Compound	Space group	Method	Result
Hf4Fe2Al5	P2/m	r2SCAN	Curie temperature 232 K; spin wave stiffness 836 meV Å²; exchange stiffness 2.9 pJ/m
FeNbMo2Se8	Pmm2	r2SCAN	Curie temperature 204 K; magnon bandwidth 571 meV
ScTiRh	P4/nmm	r2SCAN	Curie temperature 217 K; spin wave stiffness 290 meV Å²; exchange stiffness 1.5 pJ/m
L12 AuPd3	Pm-3m	r2SCAN	Curie temperature 66 K; mean field temperature 91 K; Curie Weiss temperature 91 K; magnon bandwidth 389 meV